{"compound": "elemental silicon", "system": "complex of Al on a lattice site and an interstitial Co atom, charge 0, spin 1, about C3v symmetry, nucleus: Si with 4 Si at 2.34 to 2.39 Å and 1 Co at 2.47 Å, 2.47 Å from the atom with the most spin, mean of 3 alike", "method": "hybrid DFT (HSE06)", "net spin on the atom (in its Voronoi cell) [electrons]": 0.019, "net s spin on the atom (in its PAW sphere) [electrons]": 0.001, "net p spin on the atom (in its PAW sphere) [electrons]": 0.014, "net d spin on the atom (in its PAW sphere) [electrons]": -0.003}